Calculated properties

cubic Zn$_3$CdO$_4$ (Pm$\bar{3}$m, #221) | r2SCAN meta-GGA | D$_{calc}$ 7.223 g/cm³ | average distance from each atom to its closest neighbor 2.204 Å | lattice constant a 4.408 Å | average distance between Zn and its 6 nearest neighbours 2.204 Å | average distance between Cd and its 6 nearest neighbours 2.204 Å